Within transition-state theory on rev-vdW-DF2//r2SCAN+rVV10, the reaction SiF4(g) → SiF3* + F* (dissociative adsorption; SiF3 goes to the Ge rest atom and F to the Ge adatom) at an adatom and the nearest rest atom (bare Ge and bare Ge) on unpassivated Ge(111)-2×2 surface with germanium adatoms (cell cross-section 1.66 nm² parallel to the surface) (remark: r2SCAN+rVV10 missed its lab check on barriers; a higher saddle may lie on the way) is found to have a log10(rate/s⁻¹) per free site from the gas at 1 Torr, 300 °C of -2.9, a log10(rate/s⁻¹) per free site from the gas at 1 Torr, 400 °C of -2.1, a log10(rate/s⁻¹) per free site from the gas at 1 Torr, 500 °C of -1.5, a base-10 logarithm of the rate constant (s⁻¹) at 300 °C, with the adsorbed state as the initial state of 5.5 and a base-10 logarithm of the rate constant (s⁻¹) at 400 °C, with the adsorbed state as the initial state of 6.4.
The reaction O-SnMe(NMe2)2* + H2O → O-SnMe(NMe2)(OH)* + HNMe2 (co-reactant's ligand exchange; following O-H* + SnMe(NMe2)3 → O-SnMe(NMe2)2* + HNMe2; the grafted Sn is bonded to one O of the surface) on hydroxylated bixbyite In2O3(111), with 3.4 bridging OH per nm² (1.78 nm² cell) was studied in transition-state theory on HSE06-D3(BJ)//r2SCAN+rVV10 (remark: r2SCAN+rVV10 missed its lab check on barriers; the barrier may be largely the molecule's release from another site), where its log10(rate/s⁻¹) per free site from the gas at 1 Torr, 200 °C equals 2.0, its log10(rate/s⁻¹) per free site from the gas at 1 Torr, 300 °C equals 1.9, its log10(rate/s⁻¹) per free site from the gas at 1 Torr, 400 °C equals 1.8, its base-10 logarithm of the rate constant (s⁻¹) at 100 °C, with the adsorbed state as the initial state equals 2.0, its base-10 logarithm of the rate constant (s⁻¹) at 200 °C, with the adsorbed state as the initial state equals 4.3 and its base-10 logarithm of the rate constant (s⁻¹) at 300 °C, with the adsorbed state as the initial state equals 5.8.
Within transition-state theory on r2SCAN+rVV10, the reaction GeH3SiH3(g) → GeH2SiH3* + H* (dissociative adsorption) at the two atoms of one dimer (bare Si and bare Si) on silicon (001)-2x1 passivated with hydrogen except at the sites involved (calculated in a cell of 2.36 square nanometers) (remark: this method missed its lab check on barriers) is found to have a log10(r/s⁻¹) per free site from the gas at 1 Torr and 400 °C of 3.2, a log10(r/s⁻¹) per free site from the gas at 1 Torr and 600 °C of 2.9, a log10(r/s⁻¹) per free site from the gas at 1 Torr and 800 °C of 2.7, a log10(r/s⁻¹) per free site from the gas at 1 Torr and 1000 °C of 2.6, a log_10 k(400 °C) for barrier crossing by the adsorbed reactant (k in s⁻¹) of 10.9 and a log_10 k(600 °C) for barrier crossing by the adsorbed reactant (k in s⁻¹) of 11.2.
The reaction OH* + NH3 → NH2* + H2O (surface group's replacement) on hydroxylated β-Ga2O3(010) with a terminal-OH coverage of 5.8 per nm² and a bridging-OH coverage of 5.8 per nm² (cell cross-section 1.37 nm² parallel to the surface) was studied in transition-state theory on ωB97M-V//r2SCAN+rVV10 (remark: not checked against measurements; the barrier may be largely the molecule's release from another site; the products lie above the transition state), where its log10(rate/s⁻¹) per free site from the gas at 1 Torr, 200 °C equals 1.8, its log10(rate/s⁻¹) per free site from the gas at 1 Torr, 300 °C equals 1.8, its log10(rate/s⁻¹) per free site from the gas at 1 Torr, 400 °C equals 1.9, its base-10 logarithm of the rate constant (s⁻¹) at 100 °C, with the adsorbed state as the initial state equals -1.2, its base-10 logarithm of the rate constant (s⁻¹) at 200 °C, with the adsorbed state as the initial state equals 1.8 and its base-10 logarithm of the rate constant (s⁻¹) at 300 °C, with the adsorbed state as the initial state equals 3.8.
Within transition-state theory on RPBE//r2SCAN+rVV10, the reaction C-H* + ZnEt2 → C-ZnEt* + C2H6 (ligand exchange on a hydrogen-ended surface) on fully H-terminated diamond(111) surface (one H atop every outermost C) (cell cross-section 0.88 nm² parallel to the surface) (remark: not checked against measurements) is found to have a log10(rate/s⁻¹) per free site from the gas at 1 Torr, 100 °C of -44.6, a log10(rate/s⁻¹) per free site from the gas at 1 Torr, 200 °C of -35.0, a log10(rate/s⁻¹) per free site from the gas at 1 Torr, 300 °C of -28.7 and a log10(rate/s⁻¹) per free site from the gas at 1 Torr, 400 °C of -24.3.
The reaction W(CO)6 → W(CO)5* + CO (neutral ligand's displacement) on hydroxylated (0001) surface of α-Al2O3 with a bridging OH density of 15.3 nm⁻² (cell cross-section 1.37 nm² parallel to the surface) was studied in transition-state theory on RPBE//r2SCAN+rVV10 (remark: not checked against measurements; a lower path may exist), where its log10(rate/s⁻¹) per free site from the gas at 1 Torr, 100 °C equals -29.9, its log10(rate/s⁻¹) per free site from the gas at 1 Torr, 200 °C equals -23.4, its log10(rate/s⁻¹) per free site from the gas at 1 Torr, 300 °C equals -19.0 and its log10(rate/s⁻¹) per free site from the gas at 1 Torr, 400 °C equals -16.0.
Within transition-state theory on rev-vdW-DF2//r2SCAN+rVV10, the reaction AsH3(g) + Cl* → AsH2* + HCl(g) (exchange with a surface group; the molecule's H atom bonds to the surface group's Cl atom, and the rest of the molecule stays on the surface) at a surface In atom on InSb (110) surface, otherwise clean (neighbouring Sb capped by H, 1.80 nm² simulation cell) (remark: not checked against measurements; a higher saddle may lie on the way; the barrier may be largely the molecule's release from another site) is found to have a log10(rate/s⁻¹) per free site from the gas at 1 Torr, 300 °C of -7.5, a log10(rate/s⁻¹) per free site from the gas at 1 Torr, 400 °C of -6.0, a log10(rate/s⁻¹) per free site from the gas at 1 Torr, 500 °C of -4.8, a base-10 logarithm of the rate constant (s⁻¹) at 300 °C, with the adsorbed state as the initial state of -1.5, a base-10 logarithm of the rate constant (s⁻¹) at 400 °C, with the adsorbed state as the initial state of 0.6 and a base-10 logarithm of the rate constant (s⁻¹) at 500 °C, with the adsorbed state as the initial state of 2.2.
Within transition-state theory on rev-vdW-DF2//r2SCAN+rVV10, the reaction Fe(CO)5 → Fe(CO)4* + CO (neutral ligand's displacement) on α-cristobalite SiO2(101) with 4.9 single silanols per nm² (1.63 nm² cell) (remark: not checked against measurements) is found to have a log10(rate/s⁻¹) per free site from the gas at 1 Torr, 100 °C of -14.4, a log10(rate/s⁻¹) per free site from the gas at 1 Torr, 200 °C of -11.0, a log10(rate/s⁻¹) per free site from the gas at 1 Torr, 300 °C of -8.8, a log10(rate/s⁻¹) per free site from the gas at 1 Torr, 400 °C of -7.2, a base-10 logarithm of the rate constant (s⁻¹) at 100 °C, with the adsorbed state as the initial state of -7.2 and a base-10 logarithm of the rate constant (s⁻¹) at 200 °C, with the adsorbed state as the initial state of -2.9.
Within transition-state theory on RPBE//r2SCAN+rVV10, the reaction O-Sn(OMe)3* + H2O → O-Sn(OH)(OMe)2* + MeOH (co-reactant's ligand exchange; following O-H* + Sn(OMe)4 → O-Sn(OMe)3* + MeOH; the grafted Sn is bonded to one O and one OH of the surface) on hydroxylated wurtzite ZnO(0001) with 5.6 bridging OH/nm² (cell cross-section 1.08 nm² parallel to the surface) (remark: r2SCAN+rVV10 missed its lab check on barriers; a higher saddle may lie on the way; the barrier may be largely the molecule's release from another site; the polar slab has an unscreened field) is found to have a log10(rate/s⁻¹) per free site from the gas at 1 Torr, 200 °C of 1.7, a log10(rate/s⁻¹) per free site from the gas at 1 Torr, 300 °C of 1.7, a log10(rate/s⁻¹) per free site from the gas at 1 Torr, 400 °C of 1.8, a base-10 logarithm of the rate constant (s⁻¹) at 100 °C, with the adsorbed state as the initial state of 7.8, a base-10 logarithm of the rate constant (s⁻¹) at 200 °C, with the adsorbed state as the initial state of 9.1 and a base-10 logarithm of the rate constant (s⁻¹) at 300 °C, with the adsorbed state as the initial state of 10.0.
The reaction GeH4(g) → GeH3* + H* (dissociative adsorption; GeH3 goes to the N atom and H to the In atom) at two top atoms that face each other across a trough (bare In and bare N) on clean (10-10)-oriented InN surface (cell cross-section 1.61 nm² parallel to the surface) was studied in transition-state theory on rev-vdW-DF2//r2SCAN+rVV10 (remark: r2SCAN+rVV10 missed its lab check on barriers), where its log10(rate/s⁻¹) per free site from the gas at 1 Torr, 400 °C equals 3.4, its log10(rate/s⁻¹) per free site from the gas at 1 Torr, 550 °C equals 3.3, its log10(rate/s⁻¹) per free site from the gas at 1 Torr, 700 °C equals 3.2, its base-10 logarithm of the rate constant (s⁻¹) at 400 °C, with the adsorbed state as the initial state equals 10.3, its base-10 logarithm of the rate constant (s⁻¹) at 550 °C, with the adsorbed state as the initial state equals 10.5 and its base-10 logarithm of the rate constant (s⁻¹) at 700 °C, with the adsorbed state as the initial state equals 10.7.
The etch step NF3(g) → 2 F (each on 1 Sn) + NF (on 1 O) (NF3 breaking its N-F bond) on pristine rutile SnO2(110) (computational cell spanning 1.29 nm² in the surface plane) was studied in transition-state theory on rev-vdW-DF2//r2SCAN+rVV10 (remark: not checked against measurements; sensitive to the slab's thickness), where its log10(r/s⁻¹) for barrier crossing per vacant site from the gas at 1 Torr and 250 °C equals 3.7, its log10(r/s⁻¹) for barrier crossing per vacant site from the gas at 1 Torr and 600 °C equals 3.1, its log10 of the forward rate constant (s⁻¹) at 25 °C, starting from the adsorbed reactant equals 11.0, its log10 of the forward rate constant (s⁻¹) at 250 °C, starting from the adsorbed reactant equals 11.5 and its log10 of the forward rate constant (s⁻¹) at 600 °C, starting from the adsorbed reactant equals 11.8.
The ligand transfer F* + Zn(CH3)2 → CH3* + ZnF(CH3), which hands CH3 to a top Zr atom (originally bonded to 6 F) on β-phase ZrF4(-111) (simulation cell with a 1.80 nm² cross-section parallel to the surface) was studied in transition-state theory on HSE06-D3(BJ)//r2SCAN+rVV10 (remark: r2SCAN+rVV10 missed its lab check on barriers; the products lie above the transition state), where its log10(rate/s⁻¹) per free site, from the gas at 1 Torr and 150 °C equals -1.8, its log10(rate/s⁻¹) per free site, from the gas at 1 Torr and 250 °C equals -1.2, its log10(rate/s⁻¹) per free site, from the gas at 1 Torr and 350 °C equals -0.8, its base-10 logarithm of the forward rate constant in s⁻¹ at 150 °C, with the adsorbed state as the initial state equals 2.7, its base-10 logarithm of the forward rate constant in s⁻¹ at 250 °C, with the adsorbed state as the initial state equals 4.4 and its base-10 logarithm of the forward rate constant in s⁻¹ at 350 °C, with the adsorbed state as the initial state equals 5.5.
The reaction H(g) + CH3* → CH4(g) (abstraction by a radical) at a surface Si atom on otherwise H-terminated 3C-SiC(001)-(2×1) surface (neighbouring Si capped by H, 1.52 nm² simulation cell) was studied in transition-state theory on rev-vdW-DF2//r2SCAN+rVV10 (remark: r2SCAN+rVV10 missed its lab check on barriers; a higher saddle may lie on the way), where its log10(rate/s⁻¹) per free site from the gas at 1 Torr, 1100 °C equals 3.2, its log10(rate/s⁻¹) per free site from the gas at 1 Torr, 1350 °C equals 3.5 and its log10(rate/s⁻¹) per free site from the gas at 1 Torr, 1600 °C equals 3.8.
Within transition-state theory on r2SCAN+rVV10, the reaction SiH4(g) + H* → SiH3* + H2(g) (exchange with a surface group; the molecule's H atom bonds to the surface group's H atom, and the rest of the molecule stays on the surface) at a surface P atom on H-capped In0.5Ga0.5P(001)-2×2 (one hydrogen atom per dimer, 1.28 nm² surface cell) (remark: not checked against measurements; one random arrangement of the alloy) is found to have a log10(rate/s⁻¹) per free site from the gas at 1 Torr, 400 °C of -4.2, a log10(rate/s⁻¹) per free site from the gas at 1 Torr, 550 °C of -2.7, a log10(rate/s⁻¹) per free site from the gas at 1 Torr, 700 °C of -1.7, a base-10 logarithm of the rate constant (s⁻¹) at 400 °C, with the adsorbed state as the initial state of 2.8 and a base-10 logarithm of the rate constant (s⁻¹) at 550 °C, with the adsorbed state as the initial state of 4.5.
Within transition-state theory on ωB97M-V//r2SCAN+rVV10, the etch step CH3Cl(g) → CH3 (on 1 P) + Cl (on 1 In) (CH3Cl breaking its C-Cl bond) on bare InP(110) (1.47 nm² cell) (remark: not checked against measurements) is found to have a log10(rate/s⁻¹) per free site, from the gas at 1 Torr and 25 °C of -2.1, a log10(rate/s⁻¹) per free site, from the gas at 1 Torr and 250 °C of -0.4, a log10(rate/s⁻¹) per free site, from the gas at 1 Torr and 600 °C of 0.8, a base-10 logarithm of the forward rate constant in s⁻¹ at 25 °C, with the adsorbed state as the initial state of -1.1, a base-10 logarithm of the forward rate constant in s⁻¹ at 250 °C, with the adsorbed state as the initial state of 4.6 and a base-10 logarithm of the forward rate constant in s⁻¹ at 600 °C, with the adsorbed state as the initial state of 7.7.
The reaction Si2H6(g) → SiH3* + SiH3* (dissociative adsorption) at two atoms of one trimer (bare As and bare As) on clean InAs(111)B-2×2 (1.92 nm² cell) was studied in transition-state theory on rev-vdW-DF2//r2SCAN+rVV10 (remark: r2SCAN+rVV10 missed its lab check on barriers), where its log10(rate/s⁻¹) per free site from the gas at 1 Torr, 400 °C equals -8.6, its log10(rate/s⁻¹) per free site from the gas at 1 Torr, 550 °C equals -6.5, its log10(rate/s⁻¹) per free site from the gas at 1 Torr, 700 °C equals -5.1, its base-10 logarithm of the rate constant (s⁻¹) at 400 °C, with the adsorbed state as the initial state equals -0.8, its base-10 logarithm of the rate constant (s⁻¹) at 550 °C, with the adsorbed state as the initial state equals 1.6 and its base-10 logarithm of the rate constant (s⁻¹) at 700 °C, with the adsorbed state as the initial state equals 3.3.
The etch step (*N)(*O)2SiF + HF(g) → (*N)(*O)SiF2 + *OH (HF breaking the Si-O back bond, with a neighbouring group of the surface as the proton's relay) on amorphous Si2N2O surface with 1.7 NH2/nm², 3.4 OH/nm² and 3.4 NH/nm² (initial d(Si–F) = 1.59 Å, d(Si–O) = 1.62 and 1.62 Å, d(Si–N) = 1.70 Å at the reacting Si, cleaved bond 1.62 Å, cell area 1.18 nm²) was studied in transition-state theory on rev-vdW-DF2//r2SCAN+rVV10 (remark: r2SCAN+rVV10 missed its lab check on barriers; its edge-sharing tetrahedra may be unusually reactive; one patch of a glass that a learned potential made; one site of one small amorphous model; the saddle may be that of another motion; the surface is metastable, as it has a lower form), where its log10(r/s⁻¹) for barrier crossing per vacant site from the gas at 1 Torr and 250 °C equals -7.4, its log10(r/s⁻¹) for barrier crossing per vacant site from the gas at 1 Torr and 600 °C equals -3.3, its log10 of the forward rate constant (s⁻¹) at 25 °C, starting from the adsorbed reactant equals -17.7, its log10 of the forward rate constant (s⁻¹) at 250 °C, starting from the adsorbed reactant equals -4.5 and its log10 of the forward rate constant (s⁻¹) at 600 °C, starting from the adsorbed reactant equals 2.6.
Within transition-state theory on rev-vdW-DF2//r2SCAN+rVV10, the reaction O-Zr(C5H5)(NMe2)2* + O3 → O-Zr(C5H5)(NMe2)(NMeCH2-OOOH)* (oxidant's insertion; following O-H* + ZrCp(NMe2)3 → O-Zr(C5H5)(NMe2)2* + HNMe2; the grafted Zr is bonded to two O of the surface) on hydroxylated monoclinic ZrO2(-111), with 4.5 bridging OH per nm² (1.33 nm² cell) (remark: not checked against measurements; a barrierless path may exist; a lower path may exist; a spin crossing wasn't calculated; one determinant describes ozone poorly; other bonds change too) is found to have a log10(rate/s⁻¹) per free site from the gas at 1 Torr, 200 °C of 4.5, a log10(rate/s⁻¹) per free site from the gas at 1 Torr, 300 °C of 4.0 and a log10(rate/s⁻¹) per free site from the gas at 1 Torr, 400 °C of 3.6.
Within transition-state theory on rev-vdW-DF2//r2SCAN+rVV10, the reaction NH2* + N2H4 → NHNH2* + NH3 (surface group's replacement) on GaN(10-10), with one NH2 on each top Ga and one H on each top N (0.99 nm² cell) (remark: not checked against measurements; a lower path may exist) is found to have a log10(rate/s⁻¹) per free site from the gas at 1 Torr, 100 °C of -16.1, a log10(rate/s⁻¹) per free site from the gas at 1 Torr, 200 °C of -12.5, a log10(rate/s⁻¹) per free site from the gas at 1 Torr, 300 °C of -10.1, a log10(rate/s⁻¹) per free site from the gas at 1 Torr, 400 °C of -8.4, a base-10 logarithm of the rate constant (s⁻¹) at 100 °C, with the adsorbed state as the initial state of -10.8 and a base-10 logarithm of the rate constant (s⁻¹) at 200 °C, with the adsorbed state as the initial state of -5.9.
The reaction AsH3(g) → AsH2* + H* (dissociative adsorption) at the two atoms of one dimer (bare As and bare As) on clean AlAs(001)-c(4×4)β surface (centre dimer within its dimer block, A = 1.28 nm²) was studied in transition-state theory on r2SCAN+rVV10 (remark: this method missed its lab check on barriers), where its log10(r/s⁻¹) per free site from the gas at 1 Torr and 400 °C equals -7.0, its log10(r/s⁻¹) per free site from the gas at 1 Torr and 550 °C equals -5.0, its log10(r/s⁻¹) per free site from the gas at 1 Torr and 700 °C equals -3.6, its log_10 k(400 °C) for barrier crossing by the adsorbed reactant (k in s⁻¹) equals 0.5 and its log_10 k(550 °C) for barrier crossing by the adsorbed reactant (k in s⁻¹) equals 2.7.
The reaction Al(CH3)3(g) + NH2* → NH(Al(CH3)2)* + CH4(g) (exchange with a surface group; the two bonds swap partners) at a surface Al atom on AlN (10-10) surface, otherwise clean (neighbouring N capped by H, 1.23 nm² simulation cell) was studied in transition-state theory on ωB97M-V//r2SCAN+rVV10 (remark: not checked against measurements), where its log10(rate/s⁻¹) per free site from the gas at 1 Torr, 1100 °C equals 0.4, its log10(rate/s⁻¹) per free site from the gas at 1 Torr, 1350 °C equals 0.2, its log10(rate/s⁻¹) per free site from the gas at 1 Torr, 1600 °C equals 0.1, its base-10 logarithm of the rate constant (s⁻¹) at 1100 °C, with the adsorbed state as the initial state equals 6.8, its base-10 logarithm of the rate constant (s⁻¹) at 1350 °C, with the adsorbed state as the initial state equals 7.8 and its base-10 logarithm of the rate constant (s⁻¹) at 1600 °C, with the adsorbed state as the initial state equals 8.6.
Within transition-state theory on rev-vdW-DF2//r2SCAN+rVV10, the reaction Sb(CH3)3(g) → Sb(CH3)2* + CH3* (dissociative adsorption; Sb(CH3)2 goes to the Sb atom and CH3 to the Ga atom) at two bonded surface atoms (bare Ga and bare Sb) on clean (110)-oriented GaSb surface (cell cross-section 1.58 nm² parallel to the surface) (remark: r2SCAN+rVV10 missed its lab check on barriers; a higher saddle may lie on the way) is found to have a log10(rate/s⁻¹) per free site from the gas at 1 Torr, 400 °C of -5.9, a log10(rate/s⁻¹) per free site from the gas at 1 Torr, 550 °C of -4.6, a log10(rate/s⁻¹) per free site from the gas at 1 Torr, 700 °C of -3.6, a base-10 logarithm of the rate constant (s⁻¹) at 400 °C, with the adsorbed state as the initial state of 0.7, a base-10 logarithm of the rate constant (s⁻¹) at 550 °C, with the adsorbed state as the initial state of 3.0 and a base-10 logarithm of the rate constant (s⁻¹) at 700 °C, with the adsorbed state as the initial state of 4.6.